Simulation summary

| Compound | Space group | System | Method | Result |
|---|---|---|---|---|
| Cr₂Al | P3̄m1 | (101̄0) face, 10.5 Å slab | PBEsol | surface energy σ 3.39 J/m2 |
| CeNbO4 | C2/c | - | PBEsol | separation of the closest pair of atoms 1.878 Å |